Simulation summary

[PBEsol] Rb2Na2ZrS3Se (P1): ε(0) = 6.2
[PBEsol] Li2S (lithium sulfide) (Pnma): ε(0) = 13.4
[r2SCAN] Sr4Br3Cl5 (Pm), under +1.8% shear between [100] and [010]: ε(0) = 5.9
[PBEsol] Rb4AuHCl2 (P2/m): ε(0) = 8.2
[PBEsol] ZnBeSe2 (I-42d): ε(0) = 9.1
[r2SCAN+D3(BJ)-ATM] RbLiZrF6 (P312): ε(0) = 5.7
[PBEsol] LaLu5WO12 (P1): ε(0) = 24.6
[r2SCAN] Rb2Au2Se3S (Amm2): ε(0) = 9.0
[r2SCAN+D3(BJ)] Hf2N2Se (P63/mmc): ε(0) = 20.4
[PBEsol] Ca4SeTe3 (Cmmm): ε(0) = 12.9
[r2SCAN] RbIrS2 (R-3m), on the lattice of KIrS2: ε(0) = 9.4
[PBEsol] Sr3STe2 (P-3m1): ε(0) = 12.0